DFT results

HSE predicts that Ge on C's site next to interstitial C in C (space group Fd-3m) (in its lowest form at each charge) (remark: the spin is unsure) has an Ω_rel at q = 0 of 21.1 Å³, a lowest (most negative or least positive) strain derivative of the formation energy among defect orientations, (001) biaxial tension, q = 0 of -1281 meV/%, a largest (most positive or least negative) strain derivative of the formation energy among defect orientations, (001) biaxial tension, q = 0 of -708 meV/%, a strain derivative of the defect formation energy for uniaxial stress along [110] (tensile strain positive), charge state 0, minimum over defect orientations of -683 meV/% and a rate of change of the formation energy with uniaxial-stress tensile strain along [110], q = 0, highest value over orientations of -329 meV/%.
PBEsol on r2SCAN geometries predicts that beryllium diffusing by the vacancy mechanism in trigonal ditantalum carbide (Ta₂C) (space group P3̄m1) (substituting for Ta, as a complex with a vacant Ta site) (remark: the same calculation in r2SCAN missed its lab check) has an activation energy for diffusion with a frozen-in vacancy concentration of 2.35 eV.
transition-state theory with Eckart tunneling on ωB97M-V//ωB97X-D3(BJ) predicts that the protonolysis reaction SiHCl₃(g) + HBr(g) → SiHBrCl₂(g) + HCl(g) (remark: this method missed its lab check on rates) has a log10(k∞/cm³ molecule⁻¹ s⁻¹) at 100 °C of -35.2, a log10(k∞/cm³ molecule⁻¹ s⁻¹) at 200 °C of -30.4, a log10(k∞/cm³ molecule⁻¹ s⁻¹) at 300 °C of -27.3 and a log10(k∞/cm³ molecule⁻¹ s⁻¹) at 400 °C of -25.1.
PBEsol on HSE06 geometries predicts that the (V_O–Al_La) defect complex in A-lanthanum sesquioxide (charge -2, spin 1, on the O site with 4 La at a mean 2.39 Å, about C1 symmetry, nucleus: La with 7 O at 2.32 to 2.78 Å, 3.84 Å from the atom with the most spin) (remark: hardly checked against measurements for such a metal; the ground state is unsure; probably depends on the cell's size; the orbital term is left out, and may be large; the isotropic part lacks core polarization) has an isotropic HFCC for lanthanum-139 of 18.4 MHz and an anisotropic HF constant b of ¹³⁹La (defined by A∥ = a + 2b) of -0.34 MHz.
DD-PBE0 on HSE06 geometries predicts that the (V_O–Ca_Zr) defect complex in monoclinic zirconium(IV) oxide (charge +1, spin 1/2, on the O site with 3 Zr at a mean 2.09 Å, about C1 symmetry, nucleus: O with 2 Zr at 1.98 to 2.08 Å and 1 Ca at 2.27 Å, 2.83 Å from the atom with the most spin) (remark: this charge is never the stable one) has an isotropic ¹⁷O hyperfine constant A_iso of -5.77 MHz, an anisotropic ¹⁷O hyperfine coupling constant b (A∥ = a + 2b) of -6.07 MHz, a ¹⁷O quadrupole coupling constant of 1.39 MHz and a Voronoi spin population of the atom of 0.034 electrons.
ωB97M-V//ωB97X-D3(BJ) gives the product complex of the gas-phase ligand exchange Nb((CH3)3CN)(N(CH3)2)3 + SiH2I2 → Nb((CH3)3CN)(N(CH3)2)2I + SiH2IN(CH3)2 (spin singlet) (remark: not checked against measurements) an enthalpy at 298 K with respect to the infinitely separated reactants of -165.2 kJ mol⁻¹.
r2SCAN+rVV10 on rescaled r2SCAN geometries gives a Fᵢ center in hexagonal osmium (Os) (space group P6₃/mmc) (F₂ partial pressure of 1 bar, provided no compound precipitates) (remark: not checked against measurements) a log₁₀ ceq (dissolved F atoms per host atom, T = 100 °C) of -71.6, a log₁₀ ceq (dissolved F atoms per host atom, T = 400 °C) of -41.7 and a log₁₀ ceq (dissolved F atoms per host atom, T = 800 °C) of -27.9.
LAK on r2SCAN geometries gives the F-43m AlSb host with cadmium incorporated at 1.56% of the aluminum lattice positions (2.7×10²⁰ cm⁻³) (periodically repeated neutral impurity, at the pure host's r2SCAN+rVV10 lattice constants, SOC not included) (remark: not checked against measurements) a conduction band energy at the L point with respect to the CBM in the pristine host of 0.216 eV, a change with doping in the height of the L valley above the conduction band edge of -0.004 eV, a Γ-valley energy relative to the conduction band minimum in the undoped host of 0.706 eV and a shift of the Γ-point conduction band valley relative to EC after doping of 0.001 eV.